At the PBE+D3 level, Se (selenium) (P3₁21, trigonal) shows a B0 of 20 GPa. Experiment gives it a bulk modulus of 7.9 GPa (298 K, isothermal, crystalline).